First-principles data

## ordered Sn0.5Ge0.5 (No. 187), +0.75% uniaxial strain along [0001]
MS0 results
density of states within about 0.2 eV of the Fermi level: 0.030 states/eV per atom

## CuIr2Ba (No. 160)
PBEsol results
lowest optical phonon at the zone centre (negative if imaginary): 49.09 cm⁻¹

## ZrAg2Cs2S3Se (No. 1)
r2SCAN results
remark: doubtful
mean electron mass: 0.61 m_e

## Zn2AcPN4 (No. 121), +2.25% biaxial strain in the (100) plane, other dimensions held
PBEsol results
energy relative to the unstrained cell: 12.66 meV/atom
mean in-plane stress, positive in tension: 6.906 GPa

## Ga2Cu2La (No. 139)
LDA results
density of states within about 0.2 eV of the Fermi level: 0.589 states/eV per atom

## Fe6Co4NiPd (C2/m)
PBEsol results
density: 8.951 g/cm³
mean distance to the nearest neighbour: 2.434 Å
lattice constant a: 7.624 Å
lattice constant b: 6.291 Å
lattice constant c: 6.003 Å
β of the conventional cell: 108.5 °

## OsZrSi (No. 189)
SevenNet-l3i5 (machine-learned potential) results
remark: without LO-TO splitting
top optical phonon: 347 cm-1

## gallium mononitride (GaN) (No. 160), +1.6% biaxial strain in the (0001) plane
PBEsol results
energy relative to the unstrained cell: 7.632 meV/atom
mean in-plane stress, positive in tension: 6.546 GPa